formula, space group, theory, result
CuMo3O10·H2O, #62, r2SCAN+U, Bader partial charge averaged over Cu sites 1.38 e; Bader partial charge averaged over Mo sites 2.85 e; Bader partial charge averaged over O sites -1.02 e; Bader partial charge averaged over H sites 0.64 e
SrHg4F12, #204, r²SCAN, mercury site moment 0.05 μB; fluorine site moment 0.03 μB
Ba5AlIr2O11, #62, r²SCAN, C44 27.9 GPa; C55 41.8 GPa; C66 51.8 GPa
YSc2Al, #123, r²SCAN, spectral extent of optical hyperbolicity 0.00 eV; mean interband ε″ (800–2500 nm) 37
double perovskite Ca3OsO6, -, r²SCAN, energy separation to the next valence band of the same spin 0.00 eV
KBeMnSe3, #63, r²SCAN, calculated energy gap 0.00 eV
BaZr(BO3)2, #167, r²SCAN, 5p-projected electron count per Ba site in the occupied bands 5.9; occupied Ba 5p band centre relative to the VBM -10.55 eV; 4d-projected electron count per Zr site in the occupied bands 1.8; occupied Zr 4d band centre relative to the VBM -3.70 eV; 2p-projected electron count per B site in the occupied bands 1.0; occupied B 2p band centre relative to the VBM -4.35 eV
KCoIrCl6, #5, r2SCAN+U+rVV10, cobalt site moment 2.67 μB
ScMg2Zr, #123, r²SCAN, principal component of the electric field gradient at the scandium site -0.76 ×10²¹ V/m²; scandium electric field gradient (EFG) asymmetry parameter 0.00; Sc NQCC (absolute value) 4.06 MHz; highest ν_NQR(Sc) 0.870 MHz; principal component of the electric field gradient at the magnesium site -0.06 ×10²¹ V/m²; magnesium electric field gradient (EFG) asymmetry parameter 0.00
La2Ir3Al5, #72, r²SCAN, absorption cross section per unit volume of a small sphere in water from 400 to 700 nm 15 μm²/μm³; absorption cross section per unit volume of a small sphere in water from 700 to 1350 nm 6.2 μm²/μm³
Na2Mn2VTe6, #12, r2SCAN+rVV10, calculated energy gap 0.00 eV
Gd3Cu4Ge4, #71, r²SCAN, average Bader volume of Gd 17.2 Å³; average Bader volume of Cu 14.7 Å³; average Bader volume of Ge 21.5 Å³
HfOsBe4, #216, r²SCAN, formation energy per atom -0.52 eV per atom
V2O3F3, #8, r2SCAN+U+rVV10, Pugh ratio (K/G) 1.57; longitudinal speed of sound 5.48 km/s; shear wave velocity 3.22 km/s; Debye-averaged speed of sound 3.57 km/s; Debye temperature TD 470 K; minimum lattice contribution to the thermal conductivity 1.3 W/m·K
Sr2CuGe3, Fmmm, r²SCAN, formation energy per atom -0.62 eV per atom
PbGa2Sb2O7, #155, r2SCAN shifted to the HSE06 gap with spin–orbit coupling, refractive index perpendicular to the c axis at 589 nm 2.08; index of refraction for c-polarized light (589 nm) 2.01